First-principles data

HSE06+D3 gives C4H9N (#14) (shear strain of +2.25% between the [100] and [010] directions) (remark: doubtful: the cell may not be fully relaxed) an average electron effective mass of 1.27 m_e.

DFT-r2SCAN predicts that Mg2SbAs3 (Cmc21) (at 2 GPa) has an average electron effective mass of 0.37 m_e.

r²SCAN+D3(BJ) gives ZrSe2O6 (#164) (ε_biax = -3% in the (0001) plane) an average electron effective mass of 0.80 m_e.

DFT-r2SCAN predicts that Li3MoO3H3 (R3) has an average electron effective mass of 4.02 m_e.

DFT-r2SCAN gives perovskite bismuth indate (#33) (uniaxial strain ε = -1.6% along [010]) (remark: doubtful) an average electron effective mass of 0.88 m_e.

TASK predicts that MgAgGaTe3 (#8) (remark: doubtful) has an average electron effective mass of 0.29 m_e.

DFT-r2SCAN predicts that PbTiAs2O8 (#12) has an average electron effective mass of 1.27 m_e.

TASK gives Ga2SeTe2 (Imm2) (remark: doubtful) an average electron effective mass of 0.33 m_e.

rev-vdW-DF2 predicts that C11H24Cl6Ga2Te2 (P-1) has an average electron effective mass of 2.18 m_e.

DFT-r2SCAN predicts that Ca2WSeO8 (#13) (uniaxial strain ε = +1.5% along [100]) has an average electron effective mass of 1.05 m_e.

HSE06+D3 predicts that C20H16 (#2) has an average electron effective mass of 4.56 m_e.

HSE06+D3 predicts that trifluorophosphine (PF3) (#40) (pressurized to 4 GPa) (remark: doubtful) has an average electron effective mass of 2.25 m_e.

MGGAC gives HfPt2Se6 (C2/m) (remark: doubtful) an average electron effective mass of 0.70 m_e.

DFT-r2SCAN predicts that Ra2SH2 (#139) has an average electron effective mass of 0.38 m_e.

rVV10 predicts that C2H5N3O3 (#9) (pressurized to 3 GPa) has an average electron effective mass of 2.27 m_e.

DFT-r2SCAN gives Al3N2As (#36) (ε_biax = +1.5% in the (001) plane) an average electron effective mass of 0.34 m_e.

DFT-PBEsol gives CdZnTe2 (#33) (uniaxial strain ε = -2.4% along [001]) an average electron effective mass of 0.08 m_e.

DFT-r2SCAN gives RbLiSnF6 (#149) an average electron effective mass of 0.76 m_e.

TM predicts that Tl2SeCl4Br2 (#139) ((001) in-plane biaxial strain of +3%, no out-of-plane cell relaxation) has an average electron effective mass of 0.59 m_e.

DFT-PBEsol gives Zn2Pb5S5Se2 (#8) an average electron effective mass of 0.36 m_e.

GLLB-SC gives GeSiO4 (#43) (uniaxially strained by +3% along [001], zero transverse strain) an average electron effective mass of 0.54 m_e.

r²SCAN+D3(BJ) predicts that C18H10Cl2O2S2 (#2) (pressurized to 1 GPa) (remark: doubtful) has an average electron effective mass of 4.94 m_e.

DFT-PBEsol predicts that Cd2Zn3Se5 (#119) (ε_biax = +1.2% in the (001) plane) has an average electron effective mass of 0.07 m_e.

DFT-PBEsol gives MgZnPbMnO6 (#146) an average electron effective mass of 0.88 m_e.